Relaxed structures from a DFT study of the reaction O-H* + InMe2(dmp) → O-InMe(dmp)* + CH4 (first ligand exchange; dmp = 3-dimethylaminopropyl) on α-cristobalite SiO2(101) with 4.9 single silanols per nm²

They can include metastable forms, forms that only their symmetry keeps from distorting, and reference structures, such as a clean host or a free molecule. Many lattices were held, and may come from another functional. Learned potentials proposed many of the starting structures, and made any amorphous part.

A slab (7 C, 34 H, 1 In, 1 N, 64 O and 32 Si atoms), relaxed in r2SCAN+rVV10 with the first 40 atoms held:
139
Lattice="12.8567 0 0 -2.0524 12.6918 0 0 0 27.5" pbc="T T F"
H 7.08 2.814 6
H 3.353 5.987 6
H -0.375 9.16 6
H 8.755 12.333 6
H 1.73 0.184 6.474
H 10.859 3.357 6.474
H 7.132 6.53 6.474
H 3.405 9.703 6.474
O 5.86 1.102 7.332
O 2.133 4.275 7.332
O 11.262 7.448 7.332
O 7.535 10.621 7.332
Si 6.589 2.542 7.355
Si 2.862 5.715 7.355
Si -0.866 8.888 7.355
Si 8.264 12.061 7.355
Si 2.254 0.295 7.843
O 9.267 0.518 7.773
Si 11.383 3.467 7.843
O 5.539 3.691 7.773
Si 7.656 6.64 7.843
O 1.812 6.864 7.773
Si 3.929 9.813 7.843
O 10.941 10.037 7.773
O 0 2.816 7.898
O 9.129 5.989 7.898
O 5.402 9.162 7.898
O 1.675 12.335 7.898
Si 5.232 0.017 8.345
O 2.383 1.84 8.29
Si 1.505 3.19 8.345
O 11.512 5.013 8.29
Si 10.634 6.363 8.345
O 7.785 8.186 8.29
Si 6.907 9.536 8.345
O 4.058 11.358 8.29
O 7.806 2.577 8.414
O 4.078 5.75 8.414
O 0.351 8.923 8.414
O 9.481 12.096 8.414
Si 1.647 8.066 8.849
Si 9.105 1.721 8.857
O 10.411 2.671 8.867
Si 5.372 4.892 8.855
O 6.682 5.84 8.867
O 2.955 9.017 8.867
Si 10.782 11.239 8.85
O -0.772 12.194 8.866
O 5.282 0.652 9.827
O 1.541 3.829 9.823
O 10.679 6.986 9.831
O 6.944 10.138 9.842
O 1.404 7.5 10.339
O 10.588 10.672 10.348
O 8.911 1.174 10.371
O 5.125 4.333 10.351
O 0.126 2.114 11.218
O 9.214 5.31 11.214
O 1.829 11.604 11.201
Si 4.632 0.346 11.264
Si 0.889 3.546 11.265
Si 10.031 6.712 11.282
O 5.525 8.457 11.304
Si 6.329 9.862 11.306
O 3.581 1.516 11.624
O -0.145 4.724 11.628
O 9.009 7.91 11.628
O 5.304 11.073 11.642
Si 9.396 1.373 11.904
Si 5.636 4.481 11.881
Si 1.942 7.648 11.857
Si 11.095 10.847 11.875
O 7.117 3.85 11.995
O 3.409 6.995 11.967
O 10.876 0.772 12.121
O -0.276 10.246 12.062
O 9.482 2.925 12.345
Si 8.629 4.302 12.337
O 2.097 9.205 12.291
Si 1.268 10.589 12.34
O -1.668 12.408 12.298
O 5.789 0.348 12.397
Si 12.431 1.107 12.365
O 2.056 3.54 12.384
O 5.747 6.021 12.356
O 11.188 6.689 12.407
Si 4.916 7.408 12.39
O 7.494 9.874 12.422
Si 3.357 2.656 12.754
O 4.639 3.635 12.842
Si -0.337 5.851 12.786
O 0.912 6.879 12.83
Si 8.827 9.021 12.799
O 10.086 10.038 12.828
Si 5.076 12.206 12.766
O 8.368 0.554 12.863
O 8.754 5.108 13.745
O -0.214 1.82 13.827
O 1.453 11.311 13.799
O 5.007 8.023 13.884
H 4.985 8.978 14.012
H 8.616 11.831 14.04
H 0.714 1.884 14.106
H 3.259 1.002 14.249
O 2.993 1.927 14.17
H -0.588 4.179 14.223
O -0.482 5.138 14.233
H 8.606 7.35 14.241
O 8.689 8.313 14.243
H 2.319 11.182 14.207
O 4.823 11.408 14.166
H 8.868 4.57 14.543
H 5.083 11.789 15.02
H 8.243 2.827 15.147
H 10.03 2.996 15.094
C 8.45 11.644 15.099
H 7.897 10.701 15.179
H 10.483 12.287 15.495
C 9.179 2.653 15.687
H 10.244 10.568 15.722
C 9.767 11.546 15.867
In 9.273 0.495 16.019
H 12.202 1.49 16.411
H 9.142 3.201 16.633
H 6.507 0.279 16.652
H 5.218 11.407 17.038
C 5.366 12.492 17.025
C 9.562 11.734 17.366
C 11.913 1.456 17.462
N 10.981 0.343 17.693
H 11.425 2.4 17.71
H 8.886 10.953 17.733
H 10.51 11.644 17.921
H 7.51 0.116 18.07
H -0.041 1.344 18.081
C 10.514 0.358 19.08
H 7.746 12.241 19.233
H 10.02 1.31 19.291
H 11.349 0.232 19.785

A slab (7 C, 34 H, 1 In, 1 N, 64 O and 32 Si atoms), relaxed in r2SCAN+rVV10 with the first 40 atoms held:
139
Lattice="12.8567 0 0 -2.0524 12.6918 0 0 0 27.5" pbc="T T F"
H 7.08 2.814 6
H 3.353 5.987 6
H -0.375 9.16 6
H 8.755 12.333 6
H 1.73 0.184 6.474
H 10.859 3.357 6.474
H 7.132 6.53 6.474
H 3.405 9.703 6.474
O 5.86 1.102 7.332
O 2.133 4.275 7.332
O 11.262 7.448 7.332
O 7.535 10.621 7.332
Si 6.589 2.542 7.355
Si 2.862 5.715 7.355
Si -0.866 8.888 7.355
Si 8.264 12.061 7.355
Si 2.254 0.295 7.843
O 9.267 0.518 7.773
Si 11.383 3.467 7.843
O 5.539 3.691 7.773
Si 7.656 6.64 7.843
O 1.812 6.864 7.773
Si 3.929 9.813 7.843
O 10.941 10.037 7.773
O 0 2.816 7.898
O 9.129 5.989 7.898
O 5.402 9.162 7.898
O 1.675 12.335 7.898
Si 5.232 0.017 8.345
O 2.383 1.84 8.29
Si 1.505 3.19 8.345
O 11.512 5.013 8.29
Si 10.634 6.363 8.345
O 7.785 8.186 8.29
Si 6.907 9.536 8.345
O 4.058 11.358 8.29
O 7.806 2.577 8.414
O 4.078 5.75 8.414
O 0.351 8.923 8.414
O 9.481 12.096 8.414
Si 9.106 1.72 8.848
O 10.407 2.676 8.866
Si 5.377 4.893 8.858
O 6.683 5.845 8.866
Si 1.649 8.066 8.852
O 2.954 9.018 8.867
Si 10.784 11.239 8.854
O -0.774 12.199 8.864
O 5.257 0.669 9.815
O 1.529 3.831 9.824
O 10.634 6.984 9.836
O 6.928 10.165 9.828
O 8.921 1.127 10.341
O 1.426 7.498 10.348
O 5.173 4.343 10.366
O 10.622 10.671 10.359
O 0.025 2.191 11.224
O 1.75 11.669 11.209
Si 4.584 0.399 11.25
Si 0.841 3.593 11.257
O 9.169 5.374 11.32
Si 9.974 6.782 11.293
O 5.465 8.513 11.267
Si 6.257 9.93 11.274
O 3.55 1.599 11.578
O -0.162 4.811 11.59
O 8.981 8.011 11.616
O 5.231 11.139 11.58
Si 9.374 1.361 11.873
Si 5.631 4.528 11.912
Si 1.925 7.693 11.876
Si 11.086 10.902 11.895
O 7.1 3.901 12.142
O 3.391 7.057 12.07
O 10.843 0.752 12.171
O 9.489 2.927 12.24
O -0.302 10.301 12.186
O 5.742 6.083 12.342
O 2.065 9.256 12.268
O -1.665 12.477 12.253
O 5.731 0.406 12.381
Si 12.392 1.148 12.367
O 1.989 3.576 12.397
Si 8.639 4.294 12.411
O 11.149 6.789 12.405
Si 4.92 7.472 12.392
O 7.418 9.947 12.399
Si 1.259 10.651 12.379
Si 3.316 2.709 12.735
O 8.313 0.587 12.825
O 4.578 3.714 12.84
Si -0.389 5.923 12.751
O 0.881 6.921 12.842
Si 8.766 9.129 12.779
O 10.022 10.146 12.842
Si 4.988 12.211 12.783
O -0.228 1.84 13.834
O 1.545 11.355 13.826
O 8.802 4.873 13.919
O 5.154 8.113 13.869
H 4.993 9.058 14.004
H 0.696 1.832 14.133
O 2.967 1.958 14.142
H 2.473 11.345 14.118
H 3.302 1.058 14.246
H -0.432 4.255 14.236
O -0.702 5.179 14.166
H 9.682 5.176 14.178
O 8.633 8.456 14.245
O 4.841 11.566 14.221
H 8.207 11.546 14.344
H 7.822 7.963 14.412
H 6.197 1.865 14.828
In 8.255 0.226 15.437
C 7.927 11.644 15.394
H 11.738 0.17 15.688
C 6.903 1.866 15.66
H 7.441 2.816 15.66
H 7.572 10.659 15.717
H 10.744 2.037 15.765
C 9.095 12.126 16.244
H 4.555 10.908 16.546
H 9.781 11.298 16.461
H 6.349 1.773 16.597
H 9.667 3.105 16.681
C 10.394 2.296 16.768
H 11.261 2.66 17.346
N 9.766 1.144 17.414
C 10.712 0.033 17.579
C 4.667 11.122 17.61
H 5.652 11.551 17.816
H 3.893 11.822 17.925
H 11.592 0.363 18.159
H 4.58 10.193 18.172
H 8.15 11.956 18.173
H 8.429 2.317 18.517
C 9.176 1.537 18.685
H 8.685 0.679 19.149
H 9.932 1.926 19.389

A slab (7 C, 34 H, 1 In, 1 N, 64 O and 32 Si atoms), relaxed in r2SCAN+rVV10 with the first 40 atoms held:
139
Lattice="12.8567 0 0 -2.0524 12.6918 0 0 0 27.5" pbc="T T F"
H 7.08 2.814 6
H 3.353 5.987 6
H -0.375 9.16 6
H 8.755 12.333 6
H 1.73 0.184 6.474
H 10.859 3.357 6.474
H 7.132 6.53 6.474
H 3.405 9.703 6.474
O 5.86 1.102 7.332
O 2.133 4.275 7.332
O 11.262 7.448 7.332
O 7.535 10.621 7.332
Si 6.589 2.542 7.355
Si 2.862 5.715 7.355
Si -0.866 8.888 7.355
Si 8.264 12.061 7.355
Si 2.254 0.295 7.843
O 9.267 0.518 7.773
Si 11.383 3.467 7.843
O 5.539 3.691 7.773
Si 7.656 6.64 7.843
O 1.812 6.864 7.773
Si 3.929 9.813 7.843
O 10.941 10.037 7.773
O 0 2.816 7.898
O 9.129 5.989 7.898
O 5.402 9.162 7.898
O 1.675 12.335 7.898
Si 5.232 0.017 8.345
O 2.383 1.84 8.29
Si 1.505 3.19 8.345
O 11.512 5.013 8.29
Si 10.634 6.363 8.345
O 7.785 8.186 8.29
Si 6.907 9.536 8.345
O 4.058 11.358 8.29
O 7.806 2.577 8.414
O 4.078 5.75 8.414
O 0.351 8.923 8.414
O 9.481 12.096 8.414
Si 9.101 1.719 8.852
O 10.409 2.669 8.866
Si 5.38 4.893 8.852
O 6.682 5.85 8.864
Si 1.651 8.066 8.853
O 2.954 9.02 8.866
Si 10.779 11.239 8.852
O -0.773 12.192 8.867
O 5.242 0.658 9.826
O 1.536 3.802 9.838
O 10.673 7 9.826
O 6.943 10.174 9.824
O 8.859 1.151 10.345
O 5.198 4.326 10.352
O 1.456 7.493 10.353
O 10.572 10.668 10.35
O 9.251 5.291 11.221
O 5.47 8.505 11.215
Si 4.594 0.411 11.28
O 0.064 2.156 11.272
Si 0.887 3.552 11.292
Si 10.009 6.723 11.264
Si 6.267 9.916 11.26
O 1.76 11.68 11.252
O 3.573 1.607 11.641
O -0.123 4.774 11.614
O 8.969 7.911 11.603
O 5.252 11.121 11.596
Si 9.374 1.319 11.871
Si 5.681 4.541 11.884
Si 1.937 7.696 11.887
Si 11.048 10.858 11.885
O 10.844 0.675 12.011
O 7.155 3.927 12.12
O 3.411 7.086 12.123
O -0.329 10.25 12.101
O 9.516 2.878 12.286
O 5.805 6.108 12.265
O 2.049 9.26 12.28
O -1.701 12.414 12.31
O 5.767 0.418 12.39
Si 12.36 1.1 12.369
O 2.039 3.56 12.424
Si 8.706 4.272 12.368
O 11.165 6.752 12.398
Si 4.955 7.475 12.363
O 7.423 9.905 12.394
Si 1.214 10.639 12.369
Si 8.744 9.039 12.745
O 8.35 0.532 12.844
Si 3.39 2.736 12.799
O 4.627 3.776 12.831
Si -0.364 5.894 12.755
O 0.892 6.911 12.844
O 10.013 10.042 12.829
Si 5.021 12.232 12.756
O 12.506 1.821 13.817
O 8.932 4.991 13.819
O 5.16 8.185 13.82
O 1.349 11.302 13.85
H 9.83 4.925 14.177
O -0.693 5.178 14.183
H 6.053 8.127 14.189
O 8.432 8.311 14.171
H 2.233 11.403 14.234
O 4.678 11.498 14.164
O 3.286 2.078 14.27
H -0.329 4.294 14.321
H 8.701 7.386 14.251
H 4.977 10.588 14.282
H 2.922 1.19 14.358
H -0.743 9.533 14.53
H -0.062 1.262 14.561
H -0.908 12.31 14.859
H 1.492 8.958 15.059
H 11.535 7.969 15.157
C -1.098 9.015 15.42
H 0.998 7.389 15.737
H 10.84 9.497 15.756
C -1.113 12.568 15.902
C 1.164 8.451 15.968
H 1.188 0.928 16.086
H 10.687 12.399 16.125
H 2.538 12.618 16.377
N -0.067 9.079 16.464
H 2.834 10.876 16.483
H 1.949 8.538 16.721
C 2.343 11.722 16.974
In 0.206 11.364 17.206
H -0.98 7.432 17.429
C -0.525 8.398 17.7
H 10.494 9.499 17.935
H 2.829 11.859 17.944
H 0.368 8.187 18.297
C -1.469 9.263 18.526
C -0.778 10.546 18.991
H 11.033 8.649 19.365
H -1.499 11.25 19.415
H -0.047 10.318 19.774

A slab (7 C, 34 H, 1 In, 1 N, 64 O and 32 Si atoms), relaxed in r2SCAN+rVV10 with the first 40 atoms held:
139
Lattice="12.8567 0 0 -2.0524 12.6918 0 0 0 27.5" pbc="T T F"
H 7.08 2.814 6
H 3.353 5.987 6
H -0.375 9.16 6
H 8.755 12.333 6
H 1.73 0.184 6.474
H 10.859 3.357 6.474
H 7.132 6.53 6.474
H 3.405 9.703 6.474
O 5.86 1.102 7.332
O 2.133 4.275 7.332
O 11.262 7.448 7.332
O 7.535 10.621 7.332
Si 6.589 2.542 7.355
Si 2.862 5.715 7.355
Si -0.866 8.888 7.355
Si 8.264 12.061 7.355
Si 2.254 0.295 7.843
O 9.267 0.518 7.773
Si 11.383 3.467 7.843
O 5.539 3.691 7.773
Si 7.656 6.64 7.843
O 1.812 6.864 7.773
Si 3.929 9.813 7.843
O 10.941 10.037 7.773
O 0 2.816 7.898
O 9.129 5.989 7.898
O 5.402 9.162 7.898
O 1.675 12.335 7.898
Si 5.232 0.017 8.345
O 2.383 1.84 8.29
Si 1.505 3.19 8.345
O 11.512 5.013 8.29
Si 10.634 6.363 8.345
O 7.785 8.186 8.29
Si 6.907 9.536 8.345
O 4.058 11.358 8.29
O 7.806 2.577 8.414
O 4.078 5.75 8.414
O 0.351 8.923 8.414
O 9.481 12.096 8.414
Si 9.102 1.718 8.85
Si 1.648 8.065 8.849
Si 10.778 11.24 8.846
O 10.408 2.67 8.866
Si 5.379 4.894 8.854
O 6.682 5.849 8.864
O 2.953 9.018 8.868
O -0.772 12.19 8.867
O 5.266 0.647 9.834
O 1.549 3.804 9.837
O 10.655 7.001 9.829
O 6.957 10.16 9.83
O 8.88 1.13 10.337
O 1.424 7.481 10.338
O 10.555 10.666 10.337
O 5.195 4.333 10.356
O 1.822 11.63 11.235
Si 4.634 0.37 11.291
O 0.095 2.138 11.258
Si 0.916 3.535 11.293
O 9.289 5.298 11.272
Si 10.037 6.733 11.294
O 5.516 8.483 11.254
Si 6.323 9.886 11.283
O -0.097 4.744 11.641
O 5.299 11.088 11.625
O 3.604 1.551 11.671
O 9.006 7.915 11.675
Si 11.093 10.845 11.849
Si 9.422 1.311 11.851
Si 5.71 4.515 11.883
Si 1.969 7.647 11.852
O 10.886 0.647 11.994
O 3.441 7.01 11.992
O -0.293 10.191 11.985
O 7.185 3.887 12.064
O 9.568 2.868 12.248
Si 12.407 1.068 12.344
O 5.818 6.069 12.316
O 2.099 9.209 12.263
Si 1.236 10.575 12.314
O -1.626 12.4 12.275
O 5.798 0.353 12.419
O 2.075 3.519 12.417
Si 8.726 4.244 12.375
O 11.23 6.759 12.389
Si 4.958 7.433 12.362
O 7.478 9.886 12.41
O 8.393 0.543 12.839
Si 3.425 2.705 12.806
O 4.68 3.717 12.833
Si -0.325 5.882 12.767
O 0.954 6.872 12.846
Si 8.818 9.065 12.807
O 10.082 10.073 12.84
Si 5.092 12.213 12.762
O 12.56 1.777 13.801
O 1.267 11.218 13.807
O 8.86 4.874 13.864
O 5.12 8.061 13.852
H 4.982 9.007 13.988
O 4.892 11.372 14.145
H 9.753 5.029 14.199
O -0.652 5.191 14.207
H 2.113 11.425 14.219
O 3.331 2.074 14.293
H -0.336 4.288 14.333
O 8.713 8.455 14.301
H -0.047 1.207 14.547
H 2.664 1.399 14.459
H 8.002 7.828 14.471
H -0.754 9.561 14.612
H -0.723 12.398 14.846
H 1.525 8.898 14.897
H 4.638 11.815 14.964
H -1.267 8.014 15.332
C -1.005 9.06 15.547
H 1.064 7.379 15.696
C 1.29 8.442 15.859
C -0.902 12.603 15.905
H 2.722 12.623 15.851
H 10.981 9.553 15.98
H 1.309 0.972 16.132
H 3.062 10.869 16.08
H -1.932 12.339 16.16
H 2.159 8.525 16.515
N 0.144 9.134 16.465
C 2.654 11.774 16.543
In 0.549 11.424 17.078
H 3.262 12.003 17.421
H -0.715 7.561 17.589
C -0.187 8.509 17.771
H 10.928 9.702 18.204
H 0.764 8.268 18.259
C -0.977 9.438 18.683
C -0.176 10.699 19.015
H -0.799 11.444 19.516
H -1.245 8.866 19.582
H 0.65 10.457 19.692

A slab (7 C, 34 H, 1 In, 1 N, 64 O and 32 Si atoms), relaxed in r2SCAN+rVV10 with the first 40 atoms held:
139
Lattice="12.8567 0 0 -2.0524 12.6918 0 0 0 27.5" pbc="T T F"
H 7.08 2.814 6
H 3.353 5.987 6
H -0.375 9.16 6
H 8.755 12.333 6
H 1.73 0.184 6.474
H 10.859 3.357 6.474
H 7.132 6.53 6.474
H 3.405 9.703 6.474
O 5.86 1.102 7.332
O 2.133 4.275 7.332
O 11.262 7.448 7.332
O 7.535 10.621 7.332
Si 6.589 2.542 7.355
Si 2.862 5.715 7.355
Si -0.866 8.888 7.355
Si 8.264 12.061 7.355
Si 2.254 0.295 7.843
O 9.267 0.518 7.773
Si 11.383 3.467 7.843
O 5.539 3.691 7.773
Si 7.656 6.64 7.843
O 1.812 6.864 7.773
Si 3.929 9.813 7.843
O 10.941 10.037 7.773
O 0 2.816 7.898
O 9.129 5.989 7.898
O 5.402 9.162 7.898
O 1.675 12.335 7.898
Si 5.232 0.017 8.345
O 2.383 1.84 8.29
Si 1.505 3.19 8.345
O 11.512 5.013 8.29
Si 10.634 6.363 8.345
O 7.785 8.186 8.29
Si 6.907 9.536 8.345
O 4.058 11.358 8.29
O 7.806 2.577 8.414
O 4.078 5.75 8.414
O 0.351 8.923 8.414
O 9.481 12.096 8.414
Si 9.102 1.718 8.85
Si 1.648 8.064 8.848
Si 10.778 11.24 8.846
O 10.409 2.67 8.866
Si 5.379 4.894 8.854
O 6.682 5.849 8.865
O 2.953 9.018 8.868
O -0.772 12.191 8.867
O 5.266 0.65 9.833
O 1.549 3.804 9.837
O 10.655 6.999 9.83
O 6.957 10.159 9.831
O 8.881 1.131 10.337
O 1.424 7.478 10.337
O 10.558 10.665 10.338
O 5.192 4.333 10.355
O 1.82 11.633 11.23
Si 4.633 0.373 11.289
O 0.092 2.141 11.256
Si 0.914 3.536 11.293
O 9.285 5.298 11.274
Si 10.035 6.731 11.295
O 5.513 8.484 11.258
Si 6.322 9.886 11.283
O -0.099 4.745 11.64
O 5.3 11.09 11.623
O 3.603 1.553 11.671
O 9.004 7.915 11.673
Si 11.094 10.847 11.85
Si 9.421 1.311 11.852
Si 5.707 4.516 11.883
Si 1.968 7.646 11.85
O 10.885 0.647 11.996
O 3.438 7.008 11.994
O -0.292 10.196 11.992
O 7.181 3.885 12.063
O 9.566 2.868 12.248
Si 12.406 1.071 12.343
O 5.817 6.07 12.314
O 2.1 9.21 12.255
Si 1.239 10.578 12.312
O -1.626 12.403 12.273
O 5.797 0.355 12.416
O 2.072 3.52 12.419
Si 8.721 4.242 12.374
O 11.224 6.757 12.393
Si 4.955 7.433 12.364
O 7.477 9.886 12.41
O 8.391 0.544 12.841
Si 3.422 2.706 12.806
O 4.674 3.722 12.833
Si -0.327 5.882 12.767
O 0.95 6.876 12.846
Si 8.819 9.066 12.805
O 10.081 10.076 12.839
Si 5.089 12.214 12.761
O 12.562 1.778 13.8
O 1.285 11.221 13.804
O 8.855 4.871 13.866
O 5.109 8.057 13.855
H 4.999 9.007 13.991
O 4.886 11.372 14.142
H 9.751 5.015 14.199
O -0.65 5.19 14.207
H 2.137 11.415 14.212
O 3.33 2.072 14.292
H -0.333 4.287 14.333
O 8.714 8.452 14.297
H 8.047 7.774 14.448
H -0.052 1.203 14.545
H 2.677 1.381 14.451
H -0.681 9.529 14.573
H -0.725 12.382 14.829
H 1.608 8.912 14.885
H 4.643 11.816 14.964
H -1.174 7.97 15.283
C -0.934 9.02 15.503
H 1.171 7.382 15.673
C 1.371 8.449 15.843
H 11.037 9.496 15.927
C -0.907 12.572 15.891
H 2.727 12.635 15.852
H 1.292 0.941 16.129
H 3.081 10.885 16.086
H -1.935 12.295 16.142
N 0.202 9.114 16.436
H 2.23 8.55 16.509
C 2.661 11.787 16.544
In 0.557 11.408 17.062
H 3.26 12.021 17.427
H -0.644 7.52 17.542
C -0.132 8.475 17.735
H 0.818 8.246 18.231
H 10.961 9.639 18.156
C -0.945 9.387 18.644
C -0.168 10.658 18.99
H -1.215 8.805 19.536
H -0.807 11.389 19.49
H 0.658 10.425 19.671

A slab (7 C, 34 H, 1 In, 1 N, 64 O and 32 Si atoms), relaxed in r2SCAN+rVV10 with the first 40 atoms held:
139
Lattice="12.8567 0 0 -2.0524 12.6918 0 0 0 27.5" pbc="T T F"
H 7.08 2.814 6
H 3.353 5.987 6
H -0.375 9.16 6
H 8.755 12.333 6
H 1.73 0.184 6.474
H 10.859 3.357 6.474
H 7.132 6.53 6.474
H 3.405 9.703 6.474
O 5.86 1.102 7.332
O 2.133 4.275 7.332
O 11.262 7.448 7.332
O 7.535 10.621 7.332
Si 6.589 2.542 7.355
Si 2.862 5.715 7.355
Si -0.866 8.888 7.355
Si 8.264 12.061 7.355
Si 2.254 0.294 7.843
O 9.266 0.518 7.774
Si 11.383 3.467 7.843
O 5.539 3.691 7.774
Si 7.656 6.64 7.843
O 1.812 6.864 7.774
Si 3.929 9.813 7.843
O 10.942 10.037 7.774
O 0 2.816 7.898
O 9.129 5.989 7.898
O 5.402 9.162 7.898
O 1.675 12.335 7.898
Si 5.232 0.017 8.345
O 2.383 1.84 8.29
Si 1.505 3.19 8.345
O 11.512 5.013 8.29
Si 10.634 6.363 8.345
O 7.785 8.186 8.29
Si 6.907 9.536 8.345
O 4.058 11.358 8.29
O 7.806 2.577 8.414
O 4.078 5.75 8.414
O 0.351 8.923 8.414
O 9.48 12.096 8.414
Si 9.101 1.719 8.852
O 10.409 2.669 8.867
Si 5.38 4.893 8.851
O 6.681 5.851 8.865
Si 1.652 8.066 8.852
O 2.954 9.021 8.867
Si 10.779 11.239 8.852
O -0.773 12.192 8.869
O 5.239 0.658 9.826
O 1.538 3.804 9.838
O 10.673 7.003 9.825
O 6.942 10.175 9.825
O 8.864 1.151 10.344
O 5.201 4.32 10.349
O 1.46 7.486 10.35
O 10.573 10.666 10.349
O 9.248 5.301 11.223
O 5.465 8.517 11.227
Si 4.593 0.42 11.283
O 0.065 2.161 11.274
Si 0.888 3.557 11.292
Si 10.009 6.73 11.264
Si 6.267 9.925 11.264
O 1.756 11.69 11.263
O 3.575 1.619 11.641
O -0.122 4.78 11.614
O 8.973 7.921 11.604
O 5.26 11.137 11.601
Si 9.382 1.327 11.868
Si 5.688 4.541 11.879
Si 1.943 7.695 11.882
Si 11.053 10.858 11.883
O 10.848 0.675 12.014
O 7.16 3.924 12.121
O 3.415 7.083 12.127
O -0.327 10.243 12.1
O 5.814 6.11 12.247
O 9.529 2.886 12.277
O 2.055 9.261 12.26
O -1.693 12.415 12.3
O 5.77 0.431 12.389
Si 12.366 1.099 12.366
O 2.039 3.565 12.426
Si 8.71 4.275 12.367
O 11.166 6.757 12.398
Si 4.959 7.473 12.365
O 7.425 9.914 12.397
Si 1.215 10.636 12.37
Si 8.746 9.048 12.746
O 8.355 0.549 12.846
Si 3.394 2.748 12.8
O 4.632 3.786 12.832
Si -0.363 5.902 12.754
O 0.894 6.918 12.841
O 10.015 10.05 12.832
Si 5.025 12.251 12.758
O 12.522 1.811 13.818
O 8.937 4.985 13.822
O 5.169 8.157 13.833
O 1.344 11.275 13.859
H 9.836 4.92 14.175
O -0.692 5.19 14.184
H 6.07 8.113 14.184
O 8.43 8.322 14.173
H 2.225 11.416 14.234
O 4.677 11.53 14.17
O 3.307 2.097 14.276
H -0.313 4.313 14.331
H 8.719 7.405 14.266
H 5.024 10.645 14.33
H 2.814 1.279 14.397
H -0.062 1.238 14.559
H -0.792 9.48 14.562
H -0.843 12.301 14.83
H 1.459 8.899 15.049
H 11.497 7.927 15.226
C -1.126 8.975 15.469
H 0.963 7.341 15.751
H 10.824 9.466 15.822
C -1.074 12.536 15.872
C 1.145 8.403 15.969
H 1.199 0.898 16.085
H 10.725 12.341 16.073
H 2.557 12.583 16.307
H 2.855 10.84 16.406
N -0.069 9.048 16.485
H 1.947 8.486 16.705
C 2.381 11.687 16.91
In 0.248 11.338 17.183
H -0.964 7.423 17.503
C -0.5 8.392 17.744
H 2.892 11.824 17.866
H 10.53 9.508 17.999
H 0.407 8.189 18.324
C -1.42 9.278 18.575
C -0.715 10.567 18.998
H 11.098 8.683 19.434
H -1.423 11.286 19.417
H 0.029 10.354 19.774

A slab (6 C, 30 H, 1 In, 1 N, 64 O and 32 Si atoms), relaxed in r2SCAN+rVV10 with the first 40 atoms held:
134
Lattice="12.8567 0 0 -2.0524 12.6918 0 0 0 27.5" pbc="T T F"
H 7.08 2.814 6
H 3.353 5.987 6
H -0.375 9.16 6
H 8.755 12.333 6
H 1.73 0.184 6.474
H 10.859 3.357 6.474
H 7.132 6.53 6.474
H 3.405 9.703 6.474
O 5.86 1.102 7.332
O 2.133 4.275 7.332
O 11.262 7.448 7.332
O 7.535 10.621 7.332
Si 6.589 2.542 7.355
Si 2.862 5.715 7.355
Si -0.866 8.888 7.355
Si 8.264 12.061 7.355
Si 2.254 0.295 7.843
O 9.267 0.518 7.773
Si 11.383 3.467 7.843
O 5.539 3.691 7.773
Si 7.656 6.64 7.843
O 1.812 6.864 7.773
Si 3.929 9.813 7.843
O 10.941 10.037 7.773
O 0 2.816 7.898
O 9.129 5.989 7.898
O 5.402 9.162 7.898
O 1.675 12.335 7.898
Si 5.232 0.017 8.345
O 2.383 1.84 8.29
Si 1.505 3.19 8.345
O 11.512 5.013 8.29
Si 10.634 6.363 8.345
O 7.785 8.186 8.29
Si 6.907 9.536 8.345
O 4.058 11.358 8.29
O 7.806 2.577 8.414
O 4.078 5.75 8.414
O 0.351 8.923 8.414
O 9.481 12.096 8.414
Si 10.776 11.238 8.849
Si 9.105 1.719 8.856
O 10.407 2.675 8.864
Si 5.376 4.891 8.858
O 6.681 5.845 8.866
Si 1.652 8.07 8.859
O 2.959 9.017 8.864
O -0.777 12.192 8.866
O 5.291 0.656 9.82
O 1.514 3.825 9.829
O 10.658 6.995 9.828
O 6.931 10.173 9.825
O 10.533 10.652 10.334
O 8.921 1.152 10.361
O 5.167 4.331 10.363
O 1.461 7.536 10.375
Si 4.574 0.39 11.238
O 9.177 5.329 11.228
O 5.473 8.49 11.223
O 1.713 11.685 11.158
O 0.024 2.183 11.251
Si 0.842 3.585 11.27
Si 9.967 6.746 11.258
Si 6.247 9.916 11.256
O 3.568 1.627 11.513
O -0.146 4.818 11.611
O 8.944 7.954 11.581
O 5.219 11.116 11.584
Si 9.355 1.357 11.91
Si 5.607 4.521 11.912
Si 1.895 7.789 11.919
Si 11.033 10.859 11.858
O -0.354 10.248 12.058
O 10.829 0.766 12.196
O 7.093 3.943 12.158
O 3.364 7.177 12.199
O -1.717 12.427 12.236
O 9.455 2.923 12.302
O 5.695 6.084 12.318
O 2 9.344 12.327
O 5.714 0.396 12.393
Si 12.386 1.126 12.387
O 2.001 3.573 12.4
Si 8.641 4.313 12.381
O 11.111 6.766 12.404
Si 4.925 7.499 12.394
O 7.402 9.939 12.391
Si 1.165 10.747 12.385
Si 3.316 2.677 12.718
Si 8.724 9.072 12.734
Si 4.984 12.227 12.742
O 8.294 0.554 12.831
O 4.571 3.697 12.848
Si -0.397 5.94 12.752
O 9.993 10.071 12.83
O 0.836 6.98 12.85
O 1.319 11.563 13.741
O 8.874 5.039 13.83
O 5.21 8.232 13.829
O -0.181 1.781 13.855
H 3.18 0.879 14.025
H 0.756 1.774 14.113
O 2.966 1.834 14.068
H 6.129 8.191 14.137
O 8.395 8.327 14.15
H 9.778 4.988 14.171
O -0.714 5.217 14.181
H 8.673 7.404 14.226
H 4.971 10.518 14.17
O 4.727 11.455 14.162
H -0.359 4.33 14.313
H 2.629 8.625 14.699
H -1 11.294 14.717
H -0.192 9.149 14.871
In 2.221 11.119 15.618
C 2.475 8.967 15.724
C -1.082 11.33 15.802
H 5.418 0.864 15.898
H 1.053 7.331 15.956
C -0.064 9.136 15.961
H 10.792 10.941 16.105
H -1.001 12.373 16.121
C 1.199 8.356 16.317
H 3.361 8.671 16.289
H -0.96 8.66 16.391
N 0.007 10.549 16.396
C 4.683 0.336 16.507
H 3.774 0.94 16.549
H 1.284 8.278 17.406
H 5.082 0.221 17.517
C -0.034 10.67 17.856
H 0.016 11.725 18.13
H -0.961 10.241 18.265
H 0.817 10.158 18.308
